Simulation summary

We ran r2SCAN on cubic TeSe3 in Im-3m, no. 229 (remark: doubtful: the cell and its end members may not have kept one structure) and found that its alloy formation energy referenced to the Pm-3m phases of tellurium and selenium is 1.688 meV atom⁻¹.